Simulation summary

Q: What does DFT (r2SCAN) give for oxygen interstitial defect in amorphous In-Ga-Zn oxide of metal composition In:Ga:Zn = 3:1:1 (-1 charge state, O coordinated to one Ga at 1.93 Å and two In at 2.04 and 2.11 Å) (remark: a learned potential made the glass)?
A: The Bader charge q_Bader of that O is -1.20 e.